DFT results

DFT-r2SCAN run on YFeF6 (Fm-3m), (001) surface, thickness t = 4.1 Å finished: specific surface energy = 0.8 J/m^2
DFT-HSE06 run on L12 TiPt3 (Pm-3m), Al(Pt), 1 of 24 replaced (remark: doubtful: it includes the strain energy of another functional's geometry) finished: ΔE_sub = 0.5 eV
DFT-HSE06 run on SrSiAs2 (I-42d), (110) surface, thickness t = 12.6 Å finished: ⟨d_NN⟩ = 2.500 Å, separation of the film's two opposite outermost atomic planes = 11.30 Å, minimum distance between any two atoms = 2.201 Å
DFT-r2SCAN run on NaAcTe2 (R-3m), neutral Li(i), 28 atoms/cell finished: maximum atomic displacement in the host lattice = 0.321 Å
DFT-PBEsol run on In4P3Sb (R3m) finished: frequency of the lowest Γ-point optical mode (negative values denote imaginary frequencies) = 30.62 cm⁻¹
DFT-PBEsol run on Nb4InC2Se (P-6m2) finished: elastic modulus C33 = 298.2 GPa, elastic modulus C44 = 119.8 GPa, isotropic Poisson ratio (VRH) = 0.259, polycrystalline longitudinal elastic wave velocity v_l = 6.261 km s⁻¹, polycrystalline shear wave velocity = 3.570 km s⁻¹, elastic Debye temperature θ_D = 480.2 K
vdW-DF3-opt2 run on Ag4SiO4 (P42/n), (001) surface, thickness t = 4.6 Å (remark: doubtful: it includes the strain energy of another functional's geometry) finished: specific surface energy = 0.7 J/m^2
DFT (LDA) run on In2PbGeTe2 (Cm) finished: calculated bandgap = 0.0 eV
DFT-r2SCAN run on VNiGe (Pnma) finished: electronic DOS in a window of about ±0.4 eV centered on the Fermi energy = 0.744 states/eV per atom
SevenNet-0 (machine-learned potential) run on Y6NiPt3Ag6 (P-6) finished: bulk modulus B = 81 GPa
DFT-r2SCAN run on InCrO3 (R-3), neutral H interstitial, 40-atom cell, from the pure elements finished: energy of formation = 1.9 eV
RPA@r2SCAN run on Sn4TeSe3 (Pm-3m) (remark: doubtful: the cell and its end members may not have kept one structure) finished: formation energy referenced to the Fm-3m phases of SnTe and SnSe = 29.27 meV per atom
HISS run on Pd5Au7, (100) film, ~13 Å thick ({10-12} of the parent hexagonal lattice) finished: E_vac − E_F = 5.2 eV
OFR2 run on famatinite-type Cu3AsSe4, Pd(As), 1 of 4 replaced finished: electronic DOS in a window of about ±0.4 eV centered on the Fermi energy = 0.467 states/eV per atom
rev-vdW-DF2 run on 1T-TiSe2, Sc(Ti), 1 of 9 replaced finished: ΔE_sub = -0.6 eV
r2SCAN+rVV10 run on TiMo3Se2Te6 (P3m1), neutral v(Se) (next to 3 Mo), 36-atom cell, μ_i = μ_i(pure element) finished: energy of formation = 3.4 eV